| crystal | case | method | remark | result |
|---|---|---|---|---|
| a free-standing (001) film of 6 cation layers cut from monoclinic (P21/c) Hf0.5Zr0.5O2 | Hf and Zr in alternate planes, 2×1 cell, bare | PBEsol on r²SCAN+rVV10 geometries | not checked against measurements | surface energy σ (mean of both faces) 1.60 J/m^2; energy above the bulk monoclinic (P21/c) polymorph 443.5 meV per cation; ΔE$_{bulk}$ of the parent phase relative to the m-phase (P21/c) 0.1 meV per cation; unsigned vacuum potential jump ΔV$_{vac}$ between opposite faces 0.42 eV |
| a free-standing (001) film of 6 cation layers cut from anatase (I41/amd) TiO2 | 2×2 cell, with 8 H2O taken up on each face per 57 Å² cell | r²SCAN on r²SCAN+rVV10 geometries | the same calculation in r2SCAN+rVV10 missed its lab check | surface energy σ (mean of both faces, relative to the crystal and free H2O at 0 K) -0.83 J/m^2; mean H$_2$O uptake energy per molecule, relative to the adsorbate-free film (negative if downhill) -0.894 eV |
| free-standing (101) slab of tetragonal (P42/nmc) ZrO$_2$ with 5 cation layers | indices referred to a 3.6 × 3.6 × 5.2 Å cell, 1 O adsorbed as peroxide per 45 Å² surface cell on each side | one-shot HSE06 on r²SCAN+rVV10 orbitals and geometries | not checked against measurements | surface energy σ (mean of both faces, relative to the crystal and free O2 at 0 K) 1.18 J/m^2; E$_{rel}$ w.r.t. monoclinic P21/c bulk and O$_2$(g) at 0 K 432.1 meV per cation; ΔE$_{bulk}$ of the parent phase relative to the m-phase (P21/c) 96.6 meV per cation; energy change on O$_2$ uptake by the bare film to form peroxide, per oxygen atom added (negative if favored) 0.063 eV; ionisation potential shift relative to the clean slab (measured from the bulk valence band maximum, averaged over the two faces) 0.61 eV |
| isolated slab with 8 metal-atom layers built from bulk ferroelectric Pca21 HfO$_2$ in the (101) orientation | polar axis along c, under -3% biaxial strain, 1 OH⁻ adsorbed on the positive surface and 1 H⁺ on the negative surface per 34 Å² cell | r²SCAN+rVV10 | not checked against measurements | surface energy σ (mean of both faces, relative to the equally strained crystal and free H2O at 0 K) 1.43 J/m^2; energy relative to the bulk monoclinic (P21/c) phase without strain and free H2O at 0 K 511.8 meV per cation; energy of the bulk counterpart under the same strain above the strain-free bulk P21/c phase 128.6 meV per cation |
| unsupported w-ZnO(11-20) film (P6_3mc, 5 cation layers) | clean surface | one-shot HSE06 on r²SCAN+rVV10 orbitals and geometries | not checked against measurements | surface energy σ (mean of both faces) 1.05 J/m^2; relative energy (bulk P63mc wurtzite taken as zero) 379.9 meV per cation |
| a free-standing (110) film of 10 cation layers cut from rock salt (Fm-3m) GaN | bare | PBEsol on r²SCAN+rVV10 geometries | not checked against measurements; it may have no barrier to the lower form; only metastable | surface energy σ (mean of both faces) 1.92 J/m^2; relative energy (bulk P63mc wurtzite taken as zero) 1174.8 meV per cation; unsigned vacuum potential jump ΔV$_{vac}$ between opposite faces 0.00 eV |
| freestanding (01-12)-oriented α-Al$_2$O$_3$ (corundum structure, R-3c) film 8 cation layers thick | top and bottom surfaces each with 1 H$_2$O added per 24 Å², Miller indices of the 4.8 × 4.8 × 13.0 Å cell | r²SCAN on r²SCAN+rVV10 geometries | the same calculation in r2SCAN+rVV10 missed its lab check | surface energy σ (mean of both faces, relative to the crystal and free H2O at 0 K) 0.86 J/m^2; mean H$_2$O uptake energy per molecule, relative to the adsorbate-free film (negative if downhill) -1.655 eV |
| isolated slab of 13 cation layers cleaved from bulk rutile GeO$_2$ (P42/mnm) along the (001) plane | clean surface | r²SCAN on r²SCAN+rVV10 geometries | not checked against measurements | surface energy σ (mean of both faces) 2.31 J/m^2; energy above the bulk P42/mnm rutile phase 430.2 meV per cation; unsigned vacuum potential jump ΔV$_{vac}$ between opposite faces 0.00 eV |